Relaxed structures from a DFT study of one F atom on free-standing graphene with a six-atom hole (one ring) whose 6 rim atoms are replaced by O

They can include metastable forms, forms that only their symmetry keeps from distorting, and reference structures, such as a clean host or a free molecule. Many lattices were held, and may come from another functional. Learned potentials proposed many of the starting structures, and made any amorphous part.

A sheet (60 C, 1 F and 6 O atoms, net moment 1 μB), relaxed in r2SCAN+rVV10:
67
Lattice="14.7365 0 0 -7.3683 12.7622 0 0 0 14" pbc="T T F"
O 12.27 1.42 6.023
C 3.647 0.706 6.128
C 6.127 0.709 6.145
O 2.447 1.41 6.115
C 4.889 1.404 6.132
O -0.004 2.825 6.087
C 2.43 2.804 6.111
C 4.899 2.833 6.127
C 12.301 2.806 6.127
C -1.215 3.511 6.112
C 1.21 3.507 6.102
C 3.658 3.532 6.118
C 6.124 3.542 6.136
C -1.232 4.935 6.124
C 1.227 4.934 6.109
C 3.674 4.953 6.118
C 6.133 4.968 6.133
C 8.599 4.969 6.15
C -2.453 5.659 6.144
C -0.001 5.657 6.117
C 2.449 5.657 6.115
C 4.911 5.671 6.126
C 7.366 5.688 6.141
C -2.455 7.092 6.143
C -0.001 7.074 6.124
C 2.451 7.088 6.121
C 4.915 7.101 6.132
C 7.368 7.105 6.145
C -1.234 7.795 6.133
C 1.232 7.792 6.125
C 3.689 7.804 6.131
C 6.138 7.826 6.142
C -3.706 9.231 6.148
C -1.238 9.224 6.139
C 1.239 9.22 6.135
C 3.704 9.223 6.145
C -2.468 9.932 6.145
C 0.001 9.931 6.143
C 2.467 9.924 6.142
C -4.936 9.959 6.149
O -4.919 11.352 6.141
C -2.476 11.362 6.146
C -3.72 12.058 6.139
C 8.611 0.718 6.204
C 7.368 1.423 6.158
C 7.368 2.834 6.15
C 9.832 2.826 6.191
C 8.6 3.544 6.155
C 11.078 3.535 6.176
C 11.059 4.953 6.168
C 9.821 5.673 6.163
C 9.82 7.103 6.156
C -3.692 7.81 6.151
C 8.597 7.828 6.153
C 6.157 9.25 6.156
C 8.582 9.255 6.155
C 4.935 9.948 6.169
O 7.366 9.937 6.163
C 0.008 11.348 6.162
O 4.912 11.337 6.218
C 2.487 11.357 6.173
C 3.717 12.023 6.213
C -1.24 12.058 6.153
C 1.238 12.056 6.191
C 9.825 1.424 6.255
C 11.134 0.738 6.537
F 11.316 0.802 7.977

A sheet (60 C, 1 F and 6 O atoms, net moment 0.2 μB), relaxed in r2SCAN+rVV10:
67
Lattice="14.7365 0 0 -7.3683 12.7622 0 0 0 14" pbc="T T F"
C 3.639 0.707 6.13
C 6.126 0.706 6.144
C 8.608 0.707 6.144
C 11.095 0.706 6.128
O 2.446 1.414 6.107
C 4.884 1.402 6.139
C 7.366 1.42 6.145
C 9.847 1.402 6.139
O 12.285 1.415 6.105
O 0 2.826 6.111
C 2.431 2.802 6.129
C 4.898 2.829 6.14
C 7.367 2.83 6.144
C 9.837 2.828 6.139
C 12.304 2.8 6.128
C -1.209 3.507 6.13
C 1.21 3.508 6.13
C 3.656 3.533 6.138
C 6.125 3.538 6.143
C 8.605 3.539 6.143
C 11.077 3.532 6.138
C -1.229 4.933 6.139
C 1.229 4.934 6.139
C 3.675 4.953 6.144
C 6.134 4.966 6.144
C 8.601 4.966 6.144
C 11.06 4.953 6.144
C -2.453 5.66 6.144
C 0 5.658 6.141
C 2.45 5.66 6.144
C 4.912 5.671 6.145
C 7.366 5.687 6.144
C 9.821 5.672 6.146
C -2.455 7.091 6.145
C 0 7.076 6.143
C 2.454 7.091 6.145
C 4.916 7.102 6.144
C 7.367 7.105 6.141
C 9.819 7.103 6.144
C -3.693 7.81 6.144
C -1.234 7.796 6.145
C 1.232 7.797 6.144
C 3.691 7.809 6.144
C 6.137 7.828 6.139
C 8.596 7.83 6.14
C -3.711 9.23 6.14
C -1.239 9.224 6.144
C 1.24 9.225 6.143
C 3.709 9.23 6.137
C 6.157 9.255 6.13
C 8.575 9.256 6.13
C -2.47 9.934 6.141
C -0.001 9.933 6.144
C 2.468 9.933 6.139
O 7.367 9.936 6.111
C -4.937 9.962 6.13
C 4.935 9.961 6.127
O -4.919 11.347 6.108
C 0 11.342 6.145
O 4.92 11.348 6.103
C -2.481 11.36 6.14
C 2.482 11.36 6.138
C -3.728 12.056 6.13
C -1.242 12.055 6.144
C 1.24 12.056 6.144
C 3.727 12.055 6.128
F 14.714 0.011 7.897
